First-principles data

We ran DD-r²SCANH with spin-orbit coupling on SbPO<sub>2</sub>F<sub>6</sub> in P-1 and found that its E<sub>g</sub>^dir − E<sub>g</sub> (DD-r2SCANH) is 0.05 eV.
When K2SiTe5 in I4/mcm is calculated with DD-r²SCANH with spin-orbit coupling, the E<sub>g</sub>^dir − E<sub>g</sub> (DD-r2SCANH) is 0.00 eV.
We ran DD-r²SCANH with spin-orbit coupling on Sr<sub>4</sub>Sn<sub>5</sub>GeO<sub>16</sub> in Cm and found that its E<sub>g</sub>^dir − E<sub>g</sub> (DD-r2SCANH) is 0.02 eV.
We ran DD-r²SCANH with spin-orbit coupling on orthorhombic LaInO<sub>3</sub> in Pnma and found that its E<sub>g</sub>^dir − E<sub>g</sub> (DD-r2SCANH) is 0.00 eV.
We ran DD-r²SCANH with spin-orbit coupling on BeGa2S4 in I-42m and found that its E<sub>g</sub>^dir − E<sub>g</sub> (DD-r2SCANH) is 0.00 eV.
We ran DD-r²SCANH with spin-orbit coupling on TlSrAsO4 in P212121 and found that its E<sub>g</sub>^dir − E<sub>g</sub> (DD-r2SCANH) is 0.12 eV.
When SrPb<sub>3</sub>O<sub>4</sub> in P-62c is calculated with DD-r²SCANH with spin-orbit coupling, the E<sub>g</sub>^dir − E<sub>g</sub> (DD-r2SCANH) is 0.00 eV.
When AuScO2 in P63/mmc is calculated with DD-r²SCANH with spin-orbit coupling, the E<sub>g</sub>^dir − E<sub>g</sub> (DD-r2SCANH) is 0.00 eV.
We ran DD-r²SCANH with spin-orbit coupling on Ag<sub>2</sub>W<sub>2</sub>O<sub>7</sub> in P-1 and found that its E<sub>g</sub>^dir − E<sub>g</sub> (DD-r2SCANH) is 0.08 eV.
We ran DD-r²SCANH with spin-orbit coupling on Cu<sub>2</sub>B<sub>2</sub>Se<sub>3</sub>S in C2 and found that its E<sub>g</sub>^dir − E<sub>g</sub> (DD-r2SCANH) is 0.00 eV.
When zinc blende CdSe in F-43m is calculated with DD-r²SCANH with spin-orbit coupling, the E<sub>g</sub>^dir − E<sub>g</sub> (DD-r2SCANH) is 0.00 eV.
When Bi<sub>4</sub>Si<sub>3</sub>O<sub>12</sub> in I-43d is calculated with DD-r²SCANH with spin-orbit coupling, the E<sub>g</sub>^dir − E<sub>g</sub> (DD-r2SCANH) is 0.07 eV.
We ran DD-r²SCANH with spin-orbit coupling on Mg2HgCd2Se5 in I-4m2 and found that its E<sub>g</sub>^dir − E<sub>g</sub> (DD-r2SCANH) is 0.00 eV.
When ErPO<sub>4</sub> in I4<sub>1</sub>/amd is calculated with DD-r²SCANH (remark: 4f levels left out), the E<sub>g</sub>^dir − E<sub>g</sub> (DD-r2SCANH) is 0.00 eV.
We ran DD-r²SCANH with spin-orbit coupling on SrSnO<sub>2</sub> in Pmmn and found that its E<sub>g</sub>^dir − E<sub>g</sub> (DD-r2SCANH) is 0.10 eV.
We ran DD-r²SCANH with spin-orbit coupling on m-GaTe and found that its E<sub>g</sub>^dir − E<sub>g</sub> (DD-r2SCANH) is 0.03 eV.
When LiCuIn<sub>2</sub>Te<sub>4</sub> in I-4 is calculated with DD-r²SCANH with spin-orbit coupling, the E<sub>g</sub>^dir − E<sub>g</sub> (DD-r2SCANH) is 0.00 eV.
We ran DD-r²SCANH with spin-orbit coupling on BiGaO3 in R3c and found that its E<sub>g</sub>^dir − E<sub>g</sub> (DD-r2SCANH) is 0.18 eV.
We ran DD-r²SCANH with spin-orbit coupling on WTe4O5F20 in P-1 and found that its E<sub>g</sub>^dir − E<sub>g</sub> (DD-r2SCANH) is 0.00 eV.
When Li<sub>3</sub>Bi<sub>3</sub>Si<sub>2</sub>O<sub>10</sub> in Pc is calculated with DD-r²SCANH with spin-orbit coupling, the E<sub>g</sub>^dir − E<sub>g</sub> (DD-r2SCANH) is 0.10 eV.
We ran DD-r²SCANH with spin-orbit coupling on CaYF<sub>5</sub> in C2/c and found that its E<sub>g</sub>^dir − E<sub>g</sub> (DD-r2SCANH) is 0.00 eV.
We ran DD-r²SCANH with spin-orbit coupling on Cd<sub>4</sub>GeSe<sub>6</sub> in Cc and found that its E<sub>g</sub>^dir − E<sub>g</sub> (DD-r2SCANH) is 0.00 eV.
When Pb<sub>2</sub>As<sub>2</sub>O<sub>5</sub> in P2<sub>1</sub>/c is calculated with DD-r²SCANH with spin-orbit coupling, the E<sub>g</sub>^dir − E<sub>g</sub> (DD-r2SCANH) is 0.06 eV.
We ran DD-r²SCANH with spin-orbit coupling on ZnInAsTe in Pmn2<sub>1</sub> and found that its E<sub>g</sub>^dir − E<sub>g</sub> (DD-r2SCANH) is 0.00 eV.
We ran DD-r²SCANH with spin-orbit coupling on ZrSi2O6 in C2/c and found that its E<sub>g</sub>^dir − E<sub>g</sub> (DD-r2SCANH) is 0.11 eV.
We ran DD-r²SCANH with spin-orbit coupling on Y<sub>4</sub>O<sub>4</sub>S<sub>3</sub> in Amm2 and found that its E<sub>g</sub>^dir − E<sub>g</sub> (DD-r2SCANH) is 0.00 eV.
When HfZr2Se6 in P-3m1 is calculated with DD-r²SCANH with spin-orbit coupling, the E<sub>g</sub>^dir − E<sub>g</sub> (DD-r2SCANH) is 0.69 eV.
We ran DD-r²SCANH with spin-orbit coupling on Zn3WN4 in Pmn21 and found that its E<sub>g</sub>^dir − E<sub>g</sub> (DD-r2SCANH) is 0.18 eV.
When HfGeO<sub>4</sub> in I4<sub>1</sub>/a is calculated with DD-r²SCANH with spin-orbit coupling, the E<sub>g</sub>^dir − E<sub>g</sub> (DD-r2SCANH) is 0.18 eV.
When K4ZrO4 in P-1 is calculated with DD-r²SCANH with spin-orbit coupling, the E<sub>g</sub>^dir − E<sub>g</sub> (DD-r2SCANH) is 0.07 eV.